First-principles data

Tm6Ni2Ga (Immm), (101) surface, ending in Ga over TmNi
functional: r2SCAN
vacuum work function: 3.93 eV

trigonal Nb₃PoI₇ (P3m1)
functional: r2SCAN+rVV10
out-of-plane distance between a layer's outermost nuclei: 4.05 Å
lattice strain on going from bulk to free-standing monolayer: 0.0 %
repeat distance per layer in the bulk: 7.05 Å
shortest interlayer contact: 3.79 Å